Simulation summary

Task: estimate the r2SCAN+rVV10 result for BiSnHf [P4/nmm].
Answer: abs. cross section per particle volume (small sphere in water, 400–700 nm) 9.5 μm²/μm³ and abs. cross section per particle volume (small sphere in water, 700–1350 nm) 5.8 μm²/μm³

Q: What does r²SCAN give for CaAu2In [P63/mmc]?
A: The K0 is 77 GPa.